Simulation summary

Task: estimate the r2SCAN+rVV10 on rescaled rev-vdW-DF2 geometries result for subsurface interstitial F under the Al/Co-terminated CoAl(110) surface (the most weakly bound atom of an adsorbed layer of 10.3 F atoms/nm² (7 per cell), with the others left on the surface, most stable site 2.15 to 4.3 Å deep) (remark: the same calculation in rev-vdW-DF2 missed its lab check on pure metals; the slab may have a lower magnetic state; reference state: magnetic, but relaxed without spin; reference state: metastable, as a structure with another adatom moved lies lower).
Answer: relative energy vs. surface F 4.41 eV

Task: estimate the r2SCAN on HSE06 geometries result for a pair made of chlorine at the oxygen position and the oxygen self-interstitial in m-ZrO2 (charge -2, spin 1/2, on the O site with 3 Zr at a mean 2.09 Å, about C1 symmetry, nucleus: Zr with 7 O at 2.06 to 2.28 Å, 3.15 Å from the atom with the most spin) (remark: hardly checked against measurements for such a metal; much of the isotropic part may be the PAW potential's error; the isotropic part is numerically unsure by about 3 MHz; the orbital term is left out, and may be large; the isotropic part lacks core polarization; in a test radical the isotropic part was over 25% off the all-electron value).
Answer: ⁹¹Zr isotropic hyperfine coupling constant 26.9 MHz

Q: What does ωB97M-V/C-PCM//B3LYP-D4 give for the aqueous oxidation of the SiF-Si back bond at a corner site of an H-capped Si10 cluster modelling silicon (111), by H2O2 with HF (3 extra explicit H2O, preassociated etchant at 1 mol/L, multistep oxidation) (remark: this method missed its lab check; a structure keeps a stray imaginary mode)?
A: The Gibbs free energy of the intermediate (adduct) relative to the separated reactants at 25 °C is 84.8 kJ/mol.

Task: estimate the r2SCAN+rVV10 result for the reaction W-O + H2O → W-OH + H-O of one molecule with one W-O bond in WO3 with an amorphous structure (typical site: r(W–O) = 1.69 Å, attacked W bonded to 5 O, leaving O bonded to 1 W) (remark: a learned potential made the glass; its cells are open ones, with large voids).
Answer: ZPE correction to the energy of the reactant complex (relative to the isolated molecule and pristine glass) 0.12 eV